HISS+SOC run on KAl2NbO6 (C2/c, #15), (0 0 1) slab, 5.7 Å thick finished: electron affinity = 1.46 eV
r2SCAN run on IrIn2O6 (Pnnm, #58), (0 0 1) slab, 13.1 Å thick finished: WF = 4.97 eV
HSE06 run on Mg2LaPt (Cmcm, #63), point defect In_Mg, 1-in-12 replacement finished: energy of substitution = -0.55 eV
SCAN+rVV10 run on ordered In0.125Al0.875N (Pm, #6), point defect C_N (site 2 of 8), 1-in-16 replacement (remark: doubtful: it includes the strain energy of another functional's geometry) finished: energy of substitution = 4.82 eV